Relaxed structures from a DFT study of C on Si's site near the interface of nitrided SiO2 on the polar faces of 4H-SiC

They can include metastable forms and reference structures, such as a clean host or a free molecule. Learned potentials proposed many of the starting structures, and made any amorphous part.

A periodic cell (C84H3N13O62Si121, charge +2), relaxed in r2SCAN:
283
Lattice="11.0972 0 0 -0.4268 11.089 0 -0.4669 -0.38 26.8402" pbc="T T T"
C 7.994 0.7 0.549
C 2.03 2.062 0.717
C 3.287 7.292 0.691
C 0.209 7.95 0.717
C 10.126 2.914 0.828
C 6.343 6.512 0.75
N 5.012 1.382 0.929
C 1.212 5.056 0.878
N 8.386 8.784 0.902
N 5.452 9.583 0.928
N 10.554 10.968 0.91
N 7.096 3.607 0.977
N 4.192 4.287 0.978
N 9.25 5.817 1.024
N 2.47 10.258 0.955
Si 9.719 1.1 1.335
Si 6.688 1.902 1.342
Si 5.045 7.868 1.283
Si 1.995 8.57 1.336
Si 10.03 9.316 1.343
Si 7.153 10.03 1.285
Si 1.588 0.332 1.353
Si 3.759 2.59 1.353
Si 0.761 3.322 1.428
Si 8.778 4.123 1.433
Si 5.842 4.775 1.43
Si 2.944 5.513 1.426
Si 8.055 7.074 1.401
Si 4.162 10.769 1.369
Si -0.16 6.247 1.475
C 6.712 1.858 3.24
C 5.009 7.794 3.2
C 1.962 8.514 3.231
C 1.594 0.382 3.25
C 9.64 0.943 3.284
C 3.715 2.594 3.258
C 0.724 3.317 3.299
C 8.838 4.054 3.303
C 5.856 4.828 3.301
C 2.878 5.57 3.298
C -0.136 6.317 3.327
C 7.977 7.045 3.28
C 9.992 9.373 3.295
C 7.322 10.084 3.261
C 4.18 10.734 3.259
C 8.823 10.507 3.841
Si 6.328 0.147 3.886
Si 3.303 0.874 3.892
Si 0.282 1.567 3.89
Si 8.406 2.306 3.894
Si 5.425 3.092 3.895
Si 2.446 3.824 3.911
Si 10.538 4.567 3.921
Si 7.558 5.313 3.919
Si 4.588 6.071 3.904
Si 1.581 6.797 3.908
Si 9.658 7.582 3.915
Si 6.742 8.321 3.868
Si 3.705 9.021 3.865
Si 0.677 9.778 3.884
C 8.836 10.486 5.551
C 6.28 0.142 5.78
C 3.297 0.874 5.788
C 0.311 1.605 5.777
C 8.411 2.35 5.781
C 5.436 3.092 5.787
C 2.451 3.834 5.795
C 10.551 4.568 5.801
C 7.56 5.32 5.801
C 4.584 6.062 5.792
C 1.589 6.793 5.798
C 9.684 7.534 5.795
C 6.698 8.276 5.769
C 3.713 9.004 5.771
C 0.734 9.741 5.775
Si 9.694 1.093 6.338
Si 1.592 0.371 6.4
Si 6.712 1.857 6.417
Si 3.734 2.599 6.41
Si 0.743 3.333 6.402
Si 8.839 4.079 6.402
Si 5.857 4.82 6.419
Si 2.881 5.562 6.411
Si -0.125 6.301 6.407
Si 7.982 7.042 6.419
Si 5 7.78 6.413
Si 2.012 8.512 6.42
Si 10.109 9.267 6.355
Si 7.149 9.998 6.351
Si 4.15 10.727 6.409
C 9.689 1.089 8.235
C 1.59 0.366 8.279
C 6.708 1.864 8.304
C 3.736 2.606 8.29
C 0.738 3.337 8.283
C 8.829 4.087 8.274
C 5.85 4.822 8.308
C 2.88 5.564 8.291
C -0.133 6.311 8.283
C 7.982 7.042 8.309
C 4.995 7.778 8.304
C 2.007 8.514 8.317
C 10.11 9.272 8.268
C 7.145 9.998 8.263
C 4.145 10.729 8.305
Si -0.113 -0.109 8.923
Si 7.994 0.623 8.921
Si 5.004 1.364 8.942
Si 2.042 2.079 8.891
Si 10.098 2.827 8.851
Si 7.137 3.591 8.937
Si 1.17 5.095 8.891
Si 9.273 5.801 8.934
Si 6.277 6.543 8.946
Si 0.291 8.025 8.939
Si 8.418 8.77 8.928
Si 5.434 9.494 8.933
Si 4.151 4.327 8.951
Si 3.293 7.279 8.958
Si 2.438 10.233 8.958
C 10.086 2.831 10.703
C 1.166 5.111 10.75
C -0.107 -0.097 10.829
C 7.991 0.633 10.82
C 4.994 1.368 10.833
C 2.049 2.068 10.751
C 7.141 3.6 10.828
C 9.274 5.801 10.832
C 6.277 6.547 10.838
C 0.277 8.022 10.848
C 8.418 8.782 10.822
C 5.421 9.487 10.835
C 4.149 4.331 10.857
C 3.282 7.273 10.862
C 2.427 10.232 10.864
Si 0.725 3.341 11.155
Si 9.707 1.146 11.441
Si 6.7 1.878 11.449
Si 8.865 4.067 11.445
Si 7.99 7.053 11.444
Si 1.588 0.398 11.514
Si 3.704 2.606 11.476
Si 5.864 4.827 11.491
Si 2.842 5.545 11.502
Si -0.123 6.283 11.498
Si 4.986 7.757 11.502
Si 1.98 8.5 11.495
Si 10.116 9.287 11.483
Si 7.12 10.004 11.46
Si 4.142 10.731 11.471
C 0.74 3.324 12.878
C 9.729 1.17 13.334
C 6.689 1.885 13.312
C 8.003 7.061 13.303
C 7.114 10.01 13.342
C 3.695 2.613 13.376
C 8.909 4.047 13.358
C 5.911 4.833 13.397
C 2.829 5.504 13.433
C -0.123 6.252 13.445
C 4.973 7.724 13.417
C 1.97 8.484 13.373
C 10.117 9.314 13.386
C 4.142 10.713 13.355
C 1.596 0.415 13.494
Si 0.357 1.841 13.912
Si 8.408 2.36 13.941
Si 2.212 3.739 13.906
Si -0.371 4.386 13.919
Si 7.668 5.335 13.938
Si 3.683 8.986 13.942
Si 6.257 0.164 13.964
Si 3.336 0.891 14.023
Si 5.426 3.132 14.011
Si 9.678 7.589 13.975
Si 6.701 8.267 13.986
Si 8.805 10.556 13.959
Si 4.554 5.966 14.074
Si 1.568 6.737 14.105
Si 0.719 9.744 14.089
C 0.734 3.301 15.205
O 7.963 5.456 15.544
H 6.712 8.262 15.464
O 3.644 0.972 15.64
O 8.396 2.191 15.573
O 3.487 8.947 15.56
O 8.557 10.742 15.587
N 6.306 0.415 15.699
O 4.553 5.68 15.704
N 9.504 7.785 15.678
N 5.381 3.108 15.762
N 0.74 9.43 15.826
N 1.639 6.799 15.872
Si 7.928 0.756 16.217
Si 5.061 1.469 16.316
H 0.719 3.275 16.293
Si 2.139 8.442 16.318
Si 8.992 6.326 16.451
O 10.368 5.451 16.695
Si -0.622 8.786 16.717
Si 5.019 4.502 16.756
Si 0.617 6.258 17.199
O 6.136 5.183 17.717
O 0.035 7.691 17.729
O 7.917 0.872 17.79
O 3.92 3.934 17.841
O 8.228 6.78 17.765
O 2.603 8.419 17.837
O 9.762 9.704 17.835
O 4.912 1.524 17.925
Si 6.879 6.359 18.544
O 1.162 5.659 18.621
O 5.958 7.682 18.699
O 0.281 0.658 18.84
Si 3.997 2.595 18.774
O 2.517 1.992 18.969
Si 10.012 10.478 19.235
Si 7.62 0.386 19.3
O 6.024 10.346 19.335
Si 2.473 8.857 19.378
O 2.075 10.423 19.369
Si 1.725 0.743 19.578
O 9.001 -0.248 19.803
Si 5.538 8.841 19.757
O 7.438 5.817 19.95
Si 0.681 6.379 20.043
O 3.949 8.778 20.015
O 10.141 6.221 20.119
O 1.433 7.837 20.102
O 7.413 1.737 20.155
O 4.628 2.814 20.233
O -0.373 9.809 20.567
Si 8.809 5.522 20.763
O 8.932 3.896 20.873
O 1.43 0.86 21.181
O 6.238 8.448 21.153
Si 7.924 2.714 21.356
O 1.178 5.657 21.412
Si 5.133 2.621 21.754
Si 0.216 10.672 21.835
O 6.553 3.388 21.921
O 5.435 1.075 22.164
O 8.584 6.137 22.234
O 7.593 10.435 22.172
O 8.658 1.844 22.515
Si 6.61 9.208 22.512
O 10.534 0.046 22.781
O 3.992 3.128 22.768
O 1.265 9.9 22.805
Si 8.979 0.332 23.004
Si 1.292 5.78 23.012
O 5.309 9.804 23.26
Si 5.279 0.234 23.536
Si 7.729 6.615 23.495
O 2.357 6.916 23.454
O 7.347 8.17 23.466
O 1.829 4.371 23.566
O 6.386 5.72 23.666
O -0.086 6.132 23.777
O 3.72 0.223 23.888
Si 3.187 3.666 24.045
Si 2.034 10.357 24.161
O 8.639 0.017 24.579
O 6.139 0.86 24.787
O 4.192 4.69 24.801
Si 5.295 5.865 24.832
O 8.623 6.519 24.825
O 4.586 7.325 24.752
Si 2.988 7.531 24.794
O 2.559 9.059 24.953
O 1.503 0.13 25.137
O 2.655 2.538 25.083
Si 10.113 6.048 25.114
O -0.055 2.162 25.222
O 8.262 2.372 25.369
Si 7.604 0.862 25.503
O 9.98 4.469 25.51
Si 1.426 1.654 25.673
Si 9.73 2.901 25.833
O 2.504 6.71 26.136
O 6.141 5.856 26.214
O -0.331 7.175 26.154
H 0.785 4.68 26.628

A periodic cell (C84H3N13O62Si121, charge +2), relaxed in r2SCAN:
283
Lattice="11.0972 0 0 -0.4268 11.089 0 -0.4669 -0.38 26.8402" pbc="T T T"
C 7.99 0.702 0.547
C 2.035 2.049 0.719
C 3.309 7.282 0.687
C 0.246 7.909 0.654
C 10.127 2.899 0.837
C 6.356 6.511 0.752
N 5.015 1.379 0.931
C 1.225 5.032 0.873
N 8.396 8.79 0.922
N 5.469 9.584 0.944
N 10.549 10.961 0.924
N 7.1 3.605 0.977
N 4.202 4.28 0.978
N 9.257 5.812 1.023
N 2.477 10.251 0.956
Si 9.704 1.087 1.335
Si 6.685 1.905 1.342
Si 5.062 7.861 1.287
Si 2.024 8.554 1.319
Si 10.068 9.284 1.294
Si 7.165 10.046 1.283
Si 1.594 0.324 1.358
Si 3.761 2.586 1.356
Si 0.767 3.303 1.433
Si 8.779 4.119 1.432
Si 5.848 4.776 1.432
Si 2.954 5.505 1.425
Si 8.061 7.069 1.406
Si 4.167 10.768 1.37
Si -0.145 6.222 1.46
C 6.702 1.867 3.244
C 5.032 7.797 3.206
C 2.011 8.48 3.212
C 10.266 9.108 3.151
C 1.586 0.372 3.252
C 9.596 0.937 3.314
C 3.712 2.591 3.259
C 0.722 3.29 3.302
C 8.835 4.066 3.302
C 5.859 4.832 3.302
C 2.889 5.559 3.296
C -0.105 6.263 3.313
C 7.987 7.054 3.281
C 7.329 10.13 3.293
C 4.168 10.735 3.258
Si 6.276 0.182 3.91
Si 3.294 0.879 3.904
Si 0.276 1.551 3.921
Si 8.369 2.356 3.919
Si 5.413 3.104 3.906
Si 2.444 3.817 3.92
Si 10.544 4.539 3.93
Si 7.552 5.323 3.93
Si 4.594 6.071 3.913
Si 1.597 6.778 3.911
Si 9.689 7.511 3.911
Si 6.754 8.326 3.899
Si 3.731 9.016 3.873
Si 0.746 9.75 3.883
C 8.575 10.747 3.967
C 8.774 10.547 5.519
C 6.261 0.155 5.787
C 3.287 0.881 5.79
C 0.304 1.611 5.792
C 8.398 2.369 5.789
C 5.428 3.101 5.791
C 2.445 3.838 5.798
C 10.545 4.574 5.803
C 7.554 5.331 5.804
C 4.579 6.068 5.795
C 1.586 6.796 5.796
C 9.679 7.543 5.782
C 6.693 8.283 5.783
C 3.708 9.01 5.772
C 0.726 9.748 5.763
Si 10.102 9.276 6.336
Si 1.585 0.378 6.412
Si 9.688 1.131 6.367
Si 6.697 1.873 6.436
Si 3.725 2.607 6.422
Si 0.739 3.345 6.417
Si 8.832 4.099 6.418
Si 5.849 4.829 6.431
Si 2.876 5.566 6.42
Si -0.126 6.309 6.414
Si 7.976 7.05 6.43
Si 4.988 7.783 6.426
Si 2.005 8.513 6.427
Si 7.111 10.004 6.38
Si 4.13 10.734 6.425
C 9.679 1.099 8.244
C 10.094 9.288 8.244
C 1.583 0.371 8.281
C 6.7 1.872 8.312
C 3.729 2.612 8.293
C 0.732 3.344 8.288
C 8.822 4.096 8.281
C 5.844 4.828 8.312
C 2.874 5.569 8.293
C -0.14 6.318 8.282
C 7.978 7.05 8.31
C 4.987 7.785 8.308
C 2 8.521 8.315
C 7.134 10.008 8.271
C 4.136 10.735 8.31
Si -0.122 -0.098 8.926
Si 7.981 0.636 8.933
Si 2.033 2.087 8.897
Si 10.09 2.843 8.862
Si 7.127 3.602 8.947
Si 1.161 5.105 8.897
Si 9.266 5.811 8.941
Si 0.281 8.036 8.933
Si 8.407 8.78 8.93
Si 5.419 9.501 8.942
Si 4.992 1.374 8.95
Si 4.141 4.335 8.958
Si 6.268 6.552 8.952
Si 3.283 7.285 8.964
Si 2.428 10.241 8.964
C 10.081 2.837 10.708
C -0.114 -0.091 10.828
C 7.985 0.64 10.825
C 4.988 1.374 10.837
C 2.042 2.075 10.752
C 7.135 3.605 10.834
C 1.16 5.116 10.752
C 9.268 5.807 10.834
C 6.271 6.552 10.84
C 0.27 8.031 10.842
C 8.412 8.788 10.821
C 5.415 9.493 10.838
C 4.143 4.336 10.86
C 3.275 7.279 10.863
C 2.421 10.238 10.865
Si 0.724 3.344 11.159
Si 9.704 1.149 11.443
Si 8.861 4.07 11.448
Si 7.986 7.057 11.444
Si 1.584 0.402 11.513
Si 6.695 1.881 11.453
Si 3.7 2.61 11.477
Si 5.86 4.83 11.493
Si 2.84 5.549 11.504
Si -0.127 6.288 11.496
Si 4.981 7.76 11.503
Si 1.976 8.505 11.492
Si 10.112 9.291 11.481
Si 7.117 10.008 11.461
Si 4.138 10.735 11.472
C 0.733 3.332 12.881
C 9.724 1.175 13.336
C 6.683 1.889 13.315
C 7.997 7.066 13.303
C 7.109 10.014 13.342
C 3.688 2.618 13.378
C 8.902 4.054 13.361
C 5.904 4.838 13.399
C 2.824 5.509 13.434
C -0.129 6.26 13.443
C 4.966 7.729 13.418
C 1.963 8.491 13.37
C 10.111 9.319 13.384
C 4.137 10.718 13.355
C 1.59 0.421 13.495
Si 0.354 1.845 13.911
Si 8.404 2.364 13.941
Si 2.209 3.743 13.904
Si -0.376 4.391 13.916
Si 7.661 5.339 13.936
Si 3.679 8.991 13.938
Si 6.254 0.167 13.961
Si 3.332 0.894 14.021
Si 5.421 3.135 14.008
Si 9.673 7.593 13.97
Si 6.696 8.271 13.983
Si 8.802 10.559 13.956
Si 4.549 5.969 14.073
Si 1.565 6.742 14.097
Si 0.714 9.749 14.085
C 0.731 3.306 15.204
O 7.955 5.462 15.544
H 6.708 8.266 15.462
O 3.64 0.973 15.64
O 8.392 2.192 15.576
O 3.482 8.954 15.557
O 8.555 10.742 15.586
N 6.302 0.414 15.699
O 4.551 5.682 15.707
N 9.501 7.787 15.677
N 5.376 3.108 15.762
N 0.734 9.435 15.825
N 1.637 6.806 15.867
Si 7.925 0.755 16.213
Si 5.058 1.469 16.312
H 0.715 3.28 16.293
Si 2.135 8.448 16.312
Si 8.992 6.327 16.444
O 10.368 5.452 16.688
Si -0.625 8.786 16.714
Si 5.016 4.501 16.753
Si 0.617 6.261 17.186
O 6.137 5.175 17.718
O 0.034 7.69 17.727
O 7.919 0.862 17.789
O 3.922 3.934 17.846
O 8.238 6.77 17.77
O 2.599 8.43 17.833
O 9.758 9.699 17.838
O 4.911 1.52 17.925
Si 6.887 6.346 18.541
O 1.168 5.656 18.605
O 5.97 7.672 18.703
O 0.295 0.647 18.842
Si 4.003 2.594 18.774
O 2.524 1.992 18.991
Si 10.018 10.472 19.233
Si 7.629 0.38 19.298
O 6.038 10.335 19.348
Si 2.48 8.853 19.376
O 2.089 10.42 19.394
Si 1.734 0.738 19.589
O 9.014 -0.238 19.812
Si 5.546 8.829 19.758
O 7.448 5.8 19.948
Si 0.695 6.369 20.028
O 3.957 8.765 20.011
O 10.156 6.209 20.124
O 1.442 7.829 20.101
O 7.418 1.731 20.157
O 4.643 2.813 20.233
O -0.37 9.796 20.568
Si 8.82 5.512 20.758
O 8.945 3.886 20.884
O 1.426 0.852 21.192
O 6.236 8.429 21.16
Si 7.937 2.702 21.357
O 1.21 5.634 21.387
Si 5.149 2.605 21.749
Si 0.219 10.655 21.835
O 6.567 3.371 21.933
O 5.444 1.055 22.156
O 8.591 6.134 22.229
O 7.597 10.415 22.176
O 8.67 1.825 22.515
Si 6.611 9.191 22.516
O 10.539 0.017 22.794
O 4.011 3.1 22.774
O 1.27 9.882 22.807
Si 8.985 0.313 23.002
Si 1.313 5.754 22.985
O 5.314 9.791 23.269
Si 5.281 0.222 23.53
Si 7.74 6.604 23.492
O 2.356 6.901 23.45
O 7.344 8.155 23.478
O 1.851 4.352 23.554
O 6.408 5.695 23.673
O -0.08 6.083 23.737
O 3.723 0.211 23.885
Si 3.205 3.646 24.044
Si 2.041 10.339 24.158
O 8.638 0.006 24.581
O 4.598 7.307 24.728
O 6.137 0.855 24.785
O 4.209 4.669 24.803
Si 5.308 5.848 24.829
O 8.648 6.513 24.818
Si 3 7.512 24.784
O 2.572 9.041 24.952
O 1.515 0.11 25.143
O 2.66 2.526 25.088
Si 10.132 6.013 25.078
O -0.051 2.138 25.229
O 8.264 2.364 25.372
Si 7.601 0.856 25.493
O 9.989 4.447 25.51
Si 1.435 1.636 25.673
Si 9.735 2.88 25.835
O 2.535 6.688 26.13
O -0.273 7.135 26.109
O 6.15 5.852 26.214
H 0.803 4.647 26.623

A periodic cell (C84H3N13O62Si121, charge +1, net moment 1 μB), relaxed in HSE06:
283
Lattice="11.0972 0 0 -0.4268 11.089 0 -0.4669 -0.38 26.8402" pbc="T T T"
C 7.995 0.697 0.568
C 2.044 2.045 0.739
C 3.324 7.288 0.715
C 0.236 7.911 0.654
C 6.356 6.514 0.769
C 10.13 2.891 0.868
C 1.231 5.029 0.897
N 5.02 1.375 0.96
N 7.105 3.603 1.003
N 4.209 4.276 1.003
N 9.259 5.808 1.048
N 8.393 8.791 0.95
N 5.476 9.581 0.981
N 2.48 10.244 0.982
N 10.55 10.956 0.95
Si 5.067 7.856 1.328
Si 2.022 8.537 1.343
Si 10.086 9.256 1.286
Si 7.171 10.044 1.314
Si 1.597 0.316 1.383
Si 9.707 1.075 1.364
Si 6.688 1.905 1.369
Si 3.768 2.585 1.386
Si 2.963 5.508 1.448
Si 8.061 7.067 1.429
Si 4.168 10.762 1.403
Si 0.774 3.3 1.458
Si 8.783 4.12 1.459
Si 5.854 4.777 1.456
Si -0.14 6.227 1.478
C 10.329 9.049 3.128
C 5.051 7.801 3.237
C 2.038 8.478 3.239
C 1.585 0.366 3.27
C 9.582 0.929 3.343
C 6.701 1.871 3.265
C 3.713 2.589 3.28
C 0.724 3.278 3.323
C 8.839 4.067 3.323
C 5.864 4.834 3.321
C 2.898 5.556 3.315
C -0.094 6.247 3.329
C 7.995 7.057 3.3
C 7.339 10.145 3.324
C 4.169 10.733 3.283
Si 6.269 0.19 3.934
Si 3.294 0.876 3.92
Si 0.278 1.542 3.941
Si 8.364 2.365 3.941
Si 5.415 3.107 3.92
Si 2.447 3.815 3.934
Si 10.555 4.534 3.943
Si 7.558 5.327 3.946
Si 4.602 6.073 3.93
Si 1.607 6.776 3.922
Si 9.709 7.492 3.913
Si 6.765 8.327 3.924
Si 3.74 9.004 3.89
Si 0.775 9.728 3.884
C 8.515 10.806 4.013
C 8.752 10.57 5.52
C 6.252 0.162 5.805
C 3.282 0.884 5.802
C 0.299 1.614 5.806
C 8.393 2.379 5.806
C 5.425 3.106 5.802
C 2.443 3.842 5.809
C 10.544 4.577 5.814
C 7.552 5.338 5.817
C 4.579 6.073 5.808
C 1.586 6.799 5.806
C 9.678 7.549 5.784
C 6.693 8.289 5.8
C 3.707 9.014 5.787
C 0.723 9.751 5.765
Si 10.097 9.285 6.327
Si 1.579 0.378 6.417
Si 9.681 1.143 6.377
Si 6.692 1.881 6.447
Si 3.721 2.612 6.428
Si 0.735 3.349 6.424
Si 8.827 4.108 6.425
Si 5.846 4.836 6.439
Si 2.873 5.571 6.426
Si -0.129 6.316 6.416
Si 7.976 7.057 6.437
Si 4.986 7.79 6.436
Si 2.002 8.519 6.43
Si 7.101 10.013 6.391
Si 4.123 10.739 6.433
C 9.673 1.105 8.248
C 10.087 9.296 8.239
C 1.578 0.375 8.282
C 6.695 1.878 8.319
C 3.726 2.616 8.297
C 0.729 3.349 8.294
C 8.819 4.103 8.285
C 5.841 4.834 8.318
C 2.872 5.574 8.297
C -0.143 6.324 8.282
C 7.976 7.056 8.315
C 4.985 7.79 8.315
C 1.996 8.526 8.317
C 7.128 10.015 8.277
C 4.13 10.74 8.317
Si -0.128 -0.091 8.922
Si 7.976 0.644 8.934
Si 2.028 2.09 8.893
Si 10.084 2.848 8.859
Si 7.123 3.609 8.948
Si 1.156 5.112 8.893
Si 9.262 5.818 8.94
Si 0.273 8.044 8.926
Si 8.403 8.788 8.926
Si 5.413 9.508 8.943
Si 4.987 1.38 8.951
Si 4.136 4.34 8.958
Si 6.264 6.558 8.952
Si 3.277 7.291 8.962
Si 2.421 10.247 8.962
C 2.038 2.079 10.745
C 10.076 2.842 10.703
C 1.157 5.123 10.746
C -0.119 -0.086 10.823
C 7.98 0.646 10.822
C 4.984 1.379 10.835
C 7.13 3.611 10.832
C 9.264 5.812 10.831
C 6.267 6.557 10.839
C 0.263 8.037 10.835
C 8.408 8.794 10.816
C 5.409 9.497 10.837
C 4.139 4.341 10.858
C 3.27 7.283 10.859
C 2.415 10.242 10.862
Si 0.723 3.347 11.139
Si 9.701 1.154 11.432
Si 6.692 1.885 11.442
Si 8.859 4.074 11.438
Si 7.984 7.062 11.432
Si 7.113 10.012 11.449
Si 1.58 0.407 11.501
Si 3.696 2.613 11.466
Si 5.857 4.835 11.485
Si 2.836 5.553 11.494
Si -0.129 6.292 11.484
Si 4.978 7.763 11.493
Si 1.972 8.508 11.479
Si 10.108 9.295 11.469
Si 4.133 10.738 11.461
C 0.724 3.341 12.86
C 9.72 1.182 13.325
C 6.676 1.896 13.305
C 7.992 7.073 13.291
C 7.102 10.021 13.329
C 4.129 10.722 13.344
C 3.679 2.625 13.368
C 8.897 4.06 13.35
C 5.899 4.843 13.392
C 2.816 5.513 13.424
C -0.136 6.266 13.432
C 4.96 7.732 13.409
C 1.956 8.495 13.359
C 10.104 9.325 13.373
C 1.582 0.428 13.482
Si 6.248 0.172 13.941
Si 0.35 1.853 13.884
Si 8.399 2.367 13.922
Si 2.201 3.747 13.879
Si -0.38 4.395 13.891
Si 7.66 5.345 13.918
Si 3.673 8.993 13.92
Si 8.794 10.565 13.937
Si 3.327 0.9 14
Si 5.414 3.138 13.991
Si 9.67 7.597 13.951
Si 6.692 8.276 13.962
Si 4.544 5.97 14.058
Si 1.558 6.745 14.078
Si 0.709 9.754 14.061
C 0.725 3.31 15.173
H 6.707 8.275 15.441
O 7.959 5.47 15.525
O 3.473 8.953 15.539
O 3.635 0.978 15.619
O 8.384 2.195 15.558
O 8.543 10.747 15.567
N 6.294 0.421 15.679
N 5.367 3.111 15.748
O 4.542 5.676 15.694
N 9.5 7.792 15.661
N 0.729 9.438 15.801
N 1.628 6.81 15.851
Si 7.915 0.76 16.186
Si 5.05 1.474 16.287
H 0.71 3.281 16.26
Si 2.122 8.451 16.282
Si 8.992 6.333 16.423
Si 5.013 4.5 16.737
O 10.364 5.457 16.677
Si -0.621 8.788 16.691
Si 0.61 6.268 17.168
O 6.134 5.18 17.7
O 8.233 6.772 17.748
O 0.028 7.693 17.71
O 7.909 0.861 17.765
O 3.936 3.933 17.849
O 2.578 8.451 17.808
O 9.787 9.71 17.824
O 4.902 1.518 17.901
Si 6.892 6.34 18.524
O 1.158 5.662 18.591
O 5.977 7.663 18.708
O 0.29 0.662 18.843
Si 4.005 2.584 18.76
O 2.523 1.99 18.974
Si 10.024 10.478 19.222
Si 7.627 0.369 19.267
O 6.037 10.325 19.321
Si 2.47 8.857 19.351
O 2.078 10.423 19.393
Si 1.731 0.743 19.581
Si 5.54 8.828 19.744
O 9.007 -0.258 19.778
O 7.461 5.785 19.923
Si 0.694 6.37 20.017
O 3.95 8.764 19.974
O 7.421 1.71 20.139
O 10.158 6.193 20.126
O 1.434 7.832 20.077
O 4.633 2.773 20.23
O -0.371 9.823 20.569
Si 8.821 5.49 20.747
O 8.942 3.863 20.859
O 1.429 0.87 21.182
O 6.21 8.449 21.158
Si 7.932 2.684 21.336
O 1.215 5.655 21.383
Si 5.149 2.587 21.744
Si 0.221 10.681 21.835
O 6.563 3.361 21.898
O 5.461 1.05 22.176
O 8.578 6.093 22.219
O 7.637 10.384 22.174
O 8.649 1.812 22.503
Si 6.627 9.182 22.514
O 10.545 0.049 22.792
O 4.023 3.086 22.774
O 1.271 9.915 22.809
Si 8.986 0.311 23.005
Si 1.307 5.743 22.985
O 5.357 9.799 23.291
O 7.354 8.122 23.448
O 1.87 4.338 23.513
Si 7.749 6.573 23.492
O 2.324 6.895 23.477
Si 5.302 0.219 23.552
O 6.42 5.671 23.698
O -0.09 6.029 23.737
O 3.744 0.195 23.894
Si 3.211 3.64 24.038
Si 2.049 10.343 24.166
O 8.632 0.003 24.578
O 4.592 7.298 24.669
O 6.147 0.855 24.808
O 4.21 4.664 24.794
Si 5.303 5.849 24.835
O 8.663 6.498 24.809
Si 2.999 7.506 24.796
O 2.567 9.036 24.941
O 2.655 2.532 25.086
Si 10.144 5.996 25.096
O 1.534 0.119 25.152
O -0.043 2.135 25.261
O 8.281 2.347 25.395
Si 7.612 0.848 25.517
O 9.985 4.434 25.539
Si 1.446 1.639 25.696
Si 9.744 2.871 25.871
O -0.249 7.086 26.117
O 6.112 5.879 26.231
O 2.588 6.702 26.156
H 0.806 4.641 26.648
